Computed values

Rh<sub>5</sub>ZnTi<sub>2</sub> (#139) was studied in PET-OMAD-S (machine-learned potential), where its bulk modulus B equals 214 GPa.
Within PET-OMat-S (machine-learned potential), Ga<sub>2</sub>Hg<sub>2</sub>Sr (#129) (+2% biaxial strain in the (110) plane) is found to have an elastic strain energy of 3.554 meV atom⁻¹ and an average in-plane normal stress (+ tensile, − compressive) of 1.136 GPa.
Within DFT (PBEsol), Rh<sub>3</sub>Mn<sub>2</sub>Li (#123) is found to have a calculated VBM–CBM gap of 0.00 eV.
MgHfF6 (P-31c) was studied in SevenNet-0 (machine-learned potential), where its enthalpy of formation equals -3.71 eV per atom.
Within optB88-vdW, Sc<sub>4</sub>Po<sub>3</sub>Te (#221) is found to have a lowest Γ-point phonon frequency excluding acoustic modes (imaginary reported as negative) of -46.64 cm^-1.
Al<sub>5</sub>CoNb (#123) was studied in PET-OMat-S (machine-learned potential), where its volume per atom equals 15.5 A^3/atom.
ZnMg<sub>2</sub>BN<sub>3</sub> (#139) was studied in DFT (PBEsol), where its second-order elastic constant C<sub>33</sub> equals 268.3 GPa, its second-order elastic constant C<sub>44</sub> equals 22.35 GPa, its Poisson's ratio (Hill) equals 0.335, its aggregate compressional wave velocity V<sub>P</sub> equals 7.141 km/s, its polycrystalline transverse sound velocity equals 3.558 km/s and its elastic Debye temperature θ<sub>D</sub> equals 543.7 K.
Within MACE-MPA-0 (machine-learned potential), L12 Cu3Al (Pm-3m) is found to have a polycrystalline shear modulus in the Voigt-Reuss-Hill approximation of 46.60 GPa, a polycrystalline Young's modulus (Hill) of 125.2 GPa, a second-order elastic constant C<sub>11</sub> of 156.3 GPa, a second-order elastic constant C<sub>12</sub> of 121.3 GPa, a second-order elastic constant C<sub>44</sub> of 87.58 GPa and a Poisson's ratio (Hill) of 0.343. Experiment gives Cu3Al (bcc, Im-3m) a Young's modulus of 81.4 GPa (polycrystal, 873 K).